Computed values

DFT (r2SCAN) gives the point defect O_i in niobium digermanide (P6_222) (remark: in a cell of 18 atoms) a binding energy of one added O atom of 0.55 eV and a volume that one added O atom takes up of 30.9 Å³.
DFT (r2SCAN) gives the (11-21) surface plane of AlBeNd3S7 (P6_3) a surface energy of 0.63 J/m².
r2SCAN+rVV10 predicts that the (11-20) surface plane of K3SbO (P3m1) has a surface energy of 0.26 J/m².
r2SCAN+rVV10 predicts that Cd2I3 (P-3m1) has a shear modulus of 9 GPa and a Young's modulus of 23 GPa.